| formula | space group | case | functional | remark | result |
|---|---|---|---|---|---|
| Mg$_8$SiGe$_3$O$_{16}$ | Pm | - | HSE06 | - | theoretical band-gap energy 5.7 eV |
| Y3Fe2B2N3 | I4/mmm | (100) surface, 6.8 Å film | r2SCAN | - | total magnetic moment per atom 0.3 Bohr magnetons per atom |
| Ni$_3$Ir$_3$Zr$_2$ | Pmmm | substitutional copper on the nickel site (next to 6 Ir, 2 Ni and 4 Zr), substituted fraction x = 1/12 | PBEsol | - | substitution energy 0.3 eV |
| orthorhombic CuGeO$_3$ | Pmma | nanosheet, 1 monolayer | rVV10 | not the ground state | electron affinity χ 6.1 eV |
| SrLa2SnO6 | P21/c | Nb substituting for Sn, 1 in 4 | BLYP | - | net spin magnetic moment per cell 0.970 Bohr magnetons; maximum local spin moment 0.628 Bohr magnetons |
| SrSiO$_3$ | R-3m | - | PBEsol+D3 | - | orientationally averaged effective hole mass (harmonic average) 1.354 m0 |
| Fe$_2$NbBa$_3$O$_9$ | P-3m1 | substitutional rhodium on the iron site, substituted fraction x = 1/4 | WC | - | DOS near E$_F$ (about ±0.4 eV) 0.244 states/eV per atom; degree of spin polarisation around E$_F$ -32.61 %; net spin magnetic moment per cell 13.57 Bohr magnetons; maximum local spin moment 3.772 Bohr magnetons |
| Mg$_2$BaSb$_2$ | C2/c | substitutional selenium on the antimony site, substituted fraction x = 1/16 | HSE06 | doubtful | net spin magnetic moment per cell 1 Bohr magnetons |